Computed values

At the r²SCAN molecular dynamics level, the recoil ejection of GeH from the surface of Si0.5Ge0.5(100), with OH on each dimer's Si and H on its Ge, on alternate sides of the row (kick along the outward normal to the group GeH as a whole, which has 1 Ge-Ge and 2 Ge-Si bonds to the surface and whose Ge lies 2.12 Å below the highest atom, 1.22 nm² cell at 0 K, one trajectory after a recoil of 8.166 eV) shows a local moment μ(GeH) (within atomic spheres, t = 11.8 fs) of 0.00 Bohr magnetons, a local moment μ(GeH) (within atomic spheres, t = 23.8 fs) of 0.00 Bohr magnetons, a local moment μ(GeH) (within atomic spheres, t = 38.8 fs) of 0.00 Bohr magnetons, a local moment μ(GeH) (within atomic spheres, t = 57.32 fs) of 0.00 Bohr magnetons, a local moment μ(GeH) (within atomic spheres, t = 82.86 fs) of 0.58 Bohr magnetons and a local moment μ(GeH) (within atomic spheres, t = 112.17 fs) of 0.68 Bohr magnetons.